- V5B6 (Cmmm), +2.4% biaxial strain in the (001) plane, other dimensions held: PBEsol DOS near EF (about ±0.4 eV) 0.400 states/eV per atom, total energy per atom referenced to zero strain 21.78 meV atom⁻¹, average in-plane stress (tensile positive) 16.25 GPa
- Ni5Cu4Sn2Sb (P3m1): PBEsol DOS near EF (about ±0.4 eV) 0.554 states/eV per atom
- ordered Hf0.5Zr0.5Cr2 (P-3m1): r2SCAN DOS near EF (about ±0.4 eV) 0.805 states/eV per atom
- InAuSr (Pnma): MS-PBEl DOS near EF (about ±0.4 eV) 0.480 states/eV per atom
- AlNi5Mn (P4/mmm): rev-vdW-DF2 (remark: not the ground state) DOS near EF (about ±0.4 eV) 1.040 states/eV per atom, largest on-site spin moment 2.650 μ_B
- GaRhSc (Pnma), on the lattice of ScRhSi: PBEsol DOS near EF (about ±0.4 eV) 0.634 states/eV per atom
- Sn2CdS3 (I4/mmm), I4mm order: HSE06 DOS near EF (about ±0.4 eV) 0.039 states/eV per atom
- Al8Cu2Ni3Rh3 (P4/mmm): BEEF-vdW DOS near EF (about ±0.4 eV) 0.397 states/eV per atom
- Sb2InSn (Cmmm): optB86b-vdW DOS near EF (about ±0.4 eV) 0.531 states/eV per atom
- Sc2Mn3Fe (P63/mmc): PBEsol DOS near EF (about ±0.4 eV) 1.122 states/eV per atom, spin polarisation near the Fermi level 3.24 %, Hill shear modulus 54.74 GPa, Young's modulus (Voigt–Reuss–Hill average) 149.0 GPa, elastic stiffness constant C11 252.4 GPa, elastic stiffness constant C12 161.8 GPa
- PtRu5CoW5 (Imm2): rVV10 DOS near EF (about ±0.4 eV) 0.862 states/eV per atom
- Cu2CoLa6Ba3 (P-31m), P-31m order with 33% unlike pairs: r2SCAN DOS near EF (about ±0.4 eV) 1.487 states/eV per atom, energy measured from that of the P-31m ordering with an unlike-pair fraction of 67% 11.16 meV atom⁻¹
- In5La4S13 (Pbam): M06-SX DOS near EF (about ±0.4 eV) 0.106 states/eV per atom
- Pd5MnAs (P4/mmm), -2% biaxial strain in the (001) plane: PBEsol (remark: not the ground state) DOS near EF (about ±0.4 eV) 0.426 states/eV per atom, largest on-site spin moment 3.944 μ_B, total energy per atom referenced to zero strain 9.555 meV atom⁻¹, average in-plane stress (tensile positive) -4.924 GPa
- C12H8N2Te4 (P-1): rVV10 DOS near EF (about ±0.4 eV) 0.104 states/eV per atom
- In2Cu4TiSc (I4mm): r2SCAN DOS near EF (about ±0.4 eV) 0.604 states/eV per atom, energy measured from that of the P4/mmm ordering with an unlike-pair fraction of 100% 142.6 meV atom⁻¹
- WTa3O8 (I4/mmm): r2SCAN+D3(BJ)-ATM DOS near EF (about ±0.4 eV) 1.028 states/eV per atom
- WTiSn2Se8 (C2/m), +1% biaxial strain in the (001) plane: revTPSS (remark: doubtful: the average over energy may be far from the value at the Fermi level itself, and can even change the other way) DOS near EF (about ±0.4 eV) 0.491 states/eV per atom
- AuSmGe (Cmc21), -1% biaxial strain in the (0001) plane: PBEsol DOS near EF (about ±0.4 eV) 2.582 states/eV per atom, largest on-site spin moment 5.532 μ_B, total energy per atom referenced to zero strain 2.154 meV atom⁻¹, average in-plane stress (tensile positive) -1.502 GPa
- Bi2HgAgSr2 (P3m1), -1.5% biaxial strain in the (0001) plane: LDA DOS near EF (about ±0.4 eV) 0.255 states/eV per atom
- Ni5AgCu4Bi2 (Cm), on the lattice of Ni5AgCu4Sn2: SOGGA DOS near EF (about ±0.4 eV) 0.556 states/eV per atom
- Ni3Pt2CoGeSi5 (Pmm2): PBEsol DOS near EF (about ±0.4 eV) 0.317 states/eV per atom
- Pd3Fe2 (Cmcm), spins up-down-up-down: PBEsol DOS near EF (about ±0.4 eV) 1.238 states/eV per atom, largest on-site spin moment 2.926 μ_B, total energy with respect to the ferromagnetically initialised state 158.7 meV per Fe atom
- Ta6O (C2/m), at 9 GPa: BEEF-vdW DOS near EF (about ±0.4 eV) 0.636 states/eV per atom
- PbAlAg2La (I41/amd): r2SCAN DOS near EF (about ±0.4 eV) 0.373 states/eV per atom
- In8Pb3 (C2/m): r2SCAN (remark: doubtful: the k-mesh, or the interpolation on it, may be too coarse) DOS near EF (about ±0.4 eV) 0.415 states/eV per atom
- GaHf4O8 (F-43m): LDA DOS near EF (about ±0.4 eV) 0.227 states/eV per atom
- V3TiTe8 (R-3m), spins up-up-down: HSE06+D3(BJ) DOS near EF (about ±0.4 eV) 0.355 states/eV per atom, spin polarisation near the Fermi level 2.05 %, largest on-site spin moment 1.813 μ_B, energy relative to the ferromagnetically initialized solution 36.29 meV per V atom
- Zn2Li2Sr3As4 (P-3m1): PBEsol DOS near EF (about ±0.4 eV) 0.043 states/eV per atom
- Zr8C4O (P-4m2), +0.5% biaxial strain in the (001) plane: PBEsol DOS near EF (about ±0.4 eV) 0.549 states/eV per atom, total energy per atom referenced to zero strain 0.865 meV atom⁻¹, average in-plane stress (tensile positive) 1.991 GPa
- Ti10ON (P-1), +2% uniaxial strain along [001]: LDA DOS near EF (about ±0.4 eV) 0.961 states/eV per atom
- Ga2B4N5As (P3m1), on the lattice of Ga2B4N5P: rVV10 DOS near EF (about ±0.4 eV) 0.236 states/eV per atom